Calculated properties

Q: What does DFT (r2SCAN) give for Ga2TiO2 [Pmma]?
A: The net magnetization is 0.00 μB/atom.

Q: What does r2SCAN+rVV10 give for monoclinic CuWF8 [C2/c, no. 15]?
A: The net magnetization is 0.00 μB/atom.

Task: estimate the DFT (r2SCAN) result for ScGeO2(BO3) [P21/c].
Answer: net magnetization 0.00 μB/atom

Task: estimate the r2SCAN+rVV10 result for orthorhombic Cu2ZnSiTe4 [Pmn2_1, no. 31].
Answer: net magnetization 0.00 μB/atom

Q: What does DFT (r2SCAN) give for cubic NbSn [P2_13, no. 198]?
A: The net magnetization is 0.00 μB/atom.

Task: estimate the DFT (r2SCAN) result for TiTa2AgZnSn2Ge [C2] (remark: the magnetic order is undecided).
Answer: net magnetization 0.00 μB/atom

Task: estimate the DFT (PBEsol) result for orthorhombic YFe [Pnma, no. 62].
Answer: net magnetization 0.00 μB/atom

Task: estimate the rev-vdW-DF2 result for triclinic AgNb2Br2F12 [P-1, no. 2].
Answer: net magnetization 0.00 μB/atom

Task: estimate the DFT (r2SCAN) result for BaAl2I8 [P-4n2].
Answer: net magnetization 0.00 μB/atom

Q: What does DFT (r2SCAN) give for tetragonal Ac2MoO6 [I4_1/acd, no. 142]?
A: The net magnetization is 0.00 μB/atom.

Task: estimate the r2SCAN+rVV10 result for monoclinic Cu2SnPS4F [P2, no. 3].
Answer: net magnetization 0.00 μB/atom

Q: What does r2SCAN+rVV10 give for rhombohedral MgSc2Te4 [R-3m, no. 166]?
A: The net magnetization is 0.00 μB/atom.

Q: What does r2SCAN+U+rVV10 give for monoclinic FeWBr3Cl3 [Cc, no. 9]?
A: The net magnetization is 0.00 μB/atom.

Q: What does r2SCANh give for orthorhombic Mn2SiTe4 [Pccm, no. 49]?
A: The net magnetization is 0.00 μB/atom.

Q: What does DFT (r2SCAN) give for monoclinic BaLa2Ga2As4 [Pc, no. 7]?
A: The net magnetization is 0.00 μB/atom.

Q: What does DFT (r2SCAN) give for tetragonal ZrSi2N4 [I-4, no. 82]?
A: The net magnetization is 0.00 μB/atom.

Q: What does DFT (r2SCAN) give for ilmenite-type magnesium metagermanate [R-3, no. 148]?
A: The net magnetization is 0.00 μB/atom.

Q: What does r2SCAN+U give for hexagonal CuCoO2 [P6_3/mmc, no. 194]?
A: The net magnetization is 0.00 μB/atom.

Task: estimate the DFT (r2SCAN) result for rhombohedral ordered Hf0.5Ti0.5N [R-3m, no. 166].
Answer: net magnetization 0.00 μB/atom

Task: estimate the DFT (r2SCAN) result for orthorhombic Be37Si5P26 [C222, no. 21].
Answer: net magnetization 0.00 μB/atom

Q: What does DFT (r2SCAN) give for monoclinic potassium cyanide [Cc, no. 9]?
A: The net magnetization is 0.00 μB/atom.

Q: What does DFT (r2SCAN) give for cubic Sc4CoPd3Sb4 [P-43m, no. 215] (remark: the magnetic order is undecided)?
A: The net magnetization is 0.03 μB/atom.

Q: What does DFT (r2SCAN) give for orthorhombic Li2Cu2O3 [Immm, no. 71]?
A: The net magnetization is 0.00 μB/atom.

Q: What does DFT (r2SCAN) give for monoclinic NaSc3Ti5V6N15 [C2, no. 5]?
A: The net magnetization is 0.00 μB/atom.

Q: What does r2SCAN+U+rVV10 give for tetragonal NaNi3O6 [I4_1/amd, no. 141]?
A: The net magnetization is 0.00 μB/atom.

Task: estimate the r2SCAN+U result for CrVO4-type TiPO4 [Cmcm].
Answer: net magnetization 0.00 μB/atom

Q: What does r2SCAN+rVV10 give for orthorhombic TiRu2O7 [Pnna, no. 52]?
A: The net magnetization is 0.00 μB/atom.

Q: What does DFT (r2SCAN) give for orthorhombic NaAlTe2 [I222, no. 23]?
A: The net magnetization is 0.00 μB/atom.

Task: estimate the DFT (r2SCAN) result for orthorhombic Ba3Cu2O5 [Cmcm, no. 63].
Answer: net magnetization 0.00 μB/atom

Task: estimate the DFT (r2SCAN) result for triclinic CoSnSi2 [P-1, no. 2].
Answer: net magnetization 0.00 μB/atom

Task: estimate the DFT (r2SCAN) result for monoclinic Y2IrO5 [P2_1/c, no. 14].
Answer: net magnetization 0.00 μB/atom

Task: estimate the DFT (r2SCAN) result for monoclinic NiTi2NbN5 [P2_1, no. 4].
Answer: net magnetization 0.00 μB/atom